Calculated properties

Q: What does r²SCAN give for Mg2Ir2Zn (P4/mbm)?
A: The CIE L* is 81, the colour parameter a* is -2, the CIELAB b* (+ yellow, − blue) is 8 and the C*ab is 9.

Task: estimate the r²SCAN result for tetragonal La2Pd4GeAs3 (P-4m2).
Answer: CIE L* 74, colour parameter a* -2, CIELAB b* (+ yellow, − blue) 3 and C*ab 4

Q: What does r²SCAN give for tetragonal TiGaAl2 (P4/mmm)?
A: The CIE L* is 75, the colour parameter a* is -6, the CIELAB b* (+ yellow, − blue) is 1 and the C*ab is 6.

Task: estimate the r²SCAN result for monoclinic La3Zn2Si2 (C2/m).
Answer: CIE L* 77, colour parameter a* -1, CIELAB b* (+ yellow, − blue) 2 and C*ab 2

Task: estimate the r²SCAN result for orthorhombic BaAgGe2 (Cmcm).
Answer: CIE L* 72, colour parameter a* 0.00, CIELAB b* (+ yellow, − blue) 9 and C*ab 9

Q: What does r²SCAN give for tetragonal Y8Si5As (I-4)?
A: The CIE L* is 72, the colour parameter a* is 0.00, the CIELAB b* (+ yellow, − blue) is 6 and the C*ab is 6.

Q: What does r²SCAN give for monoclinic Mg2NiGe2 (C2/m)?
A: The CIE L* is 75, the colour parameter a* is -1, the CIELAB b* (+ yellow, − blue) is -4 and the C*ab is 4.

Q: What does r²SCAN give for tetragonal Y2PdPt4Al3 (P-4m2)?
A: The CIE L* is 78, the colour parameter a* is 1, the CIELAB b* (+ yellow, − blue) is 7 and the C*ab is 7.

Q: What does r²SCAN give for orthorhombic ordered Hf1.5Ti0.5N (Amm2)?
A: The CIE L* is 72, the colour parameter a* is 0.00, the CIELAB b* (+ yellow, − blue) is -2 and the C*ab is 2.

Task: estimate the r²SCAN result for tetragonal K3Ag2MgF9 (P4/mmm).
Answer: CIE L* 76, colour parameter a* -2, CIELAB b* (+ yellow, − blue) 94 and C*ab 94

Task: estimate the r²SCAN result for orthorhombic Y3PdPt2InSn2 (Amm2).
Answer: CIE L* 75, colour parameter a* 4, CIELAB b* (+ yellow, − blue) 3 and C*ab 5

Q: What does r²SCAN give for tetragonal VFe2Zn (P4/mmm)?
A: The CIE L* is 82, the colour parameter a* is 0.00, the CIELAB b* (+ yellow, − blue) is 4 and the C*ab is 4.

Task: estimate the r²SCAN result for hexagonal Mg6RhIn2 (P-62m).
Answer: CIE L* 87, colour parameter a* 2, CIELAB b* (+ yellow, − blue) 1 and C*ab 2

Task: estimate the r²SCAN result for monoclinic Nb2Pd6Pt (C2/m).
Answer: CIE L* 81, colour parameter a* 0.00, CIELAB b* (+ yellow, − blue) 0.00 and C*ab 0.00

Task: estimate the r²SCAN result for tetragonal Ba2SrAg3 (P4/mmm).
Answer: CIE L* 68, colour parameter a* -3, CIELAB b* (+ yellow, − blue) -13 and C*ab 14

Task: estimate the r²SCAN result for orthorhombic Y2Rh4Sn3 (Cmce).
Answer: CIE L* 78, colour parameter a* -2, CIELAB b* (+ yellow, − blue) 5 and C*ab 5